First-principles data

formula & method & remark & distance to the nearest Mo atom (at its lowest site) [Å] & height above the clean surface's outermost atom (at its lowest site) [Å] & Bader charge (at its lowest site) [e] & magnitude of its Hirshfeld spin moment (at its lowest site) [μB] \\
\hline
single Cu adatom on Ga-substituted Mo(110) (Ga in 1/4 of the top layer) & r2SCAN+rVV10 & the added element's arrangement is assumed & 2.52 & 1.62 & -0.26 & 0.00 \\